DFT results

We ran RPBE on a free-standing 2D crystal of Al4P3N (remark: doubtful: the cell and its end members may not have kept one structure) and found that its enthalpy of mixing from the two-dimensional end members AlN and AlP of the same structure type is 106.9 meV/atom.
When a free-standing 2D crystal of Al2PN is calculated with PBEsol (remark: doubtful: the cell and its end members may not have kept one structure), the enthalpy of mixing from the two-dimensional end members AlN and AlP of the same structure type is 177.2 meV/atom.